Calculated properties

1. Rb3In(OH)6 [R-3c]: r²SCAN shifted to the HSE06 gap refractive index at 589 nm (across c) 1.58, refractive index at 589 nm (along c) 1.59
2. LaCuTeS [P2_1/c, no. 14]: r²SCAN shifted to the HSE06 gap refractive index at 589 nm (at 20° from a) 3.51, refractive index at 589 nm (along b) 3.84, refractive index at 589 nm (at 16° from c) 3.97
3. La2ZnTiO6 (lanthanum zinc titanate) [R-3, no. 148]: r²SCAN shifted to the HSE06 gap refractive index at 589 nm (across c) 2.23, refractive index at 589 nm (along c) 2.16
4. Sr2ScMoO6 [C2/m, no. 12]: r²SCAN+U shifted to the HSE06 gap refractive index at 589 nm (at 31° from a) 2.28, refractive index at 589 nm (at 28° from b) 2.30, refractive index at 589 nm (at 49° from c) 2.35
5. RbMnSb [P4/nmm]: r²SCAN+rVV10 shifted to the HSE06 gap refractive index at 589 nm (across c) 3.73, refractive index at 589 nm (along c) 3.14
6. C13H21ClO4 [P-1, no. 2]: r²SCAN+rVV10 shifted to the HSE06 gap refractive index at 589 nm (at 54° from a) 1.57, refractive index at 589 nm (at 26° from c) 1.62, refractive index at 589 nm (at 35° from b) 1.64
7. ordered Cd0.5Zn0.5Te [I-42d, no. 122]: r²SCAN+rVV10 shifted to the HSE06 gap refractive index at 589 nm (across c) 3.08, refractive index at 589 nm (along c) 3.06
8. Gd4N2SeS2 [C2/m]: r²SCAN shifted to the HSE06 gap refractive index at 589 nm (at 63° from a) 2.60, refractive index at 589 nm (at 24° from c) 2.65, refractive index at 589 nm (along b) 2.67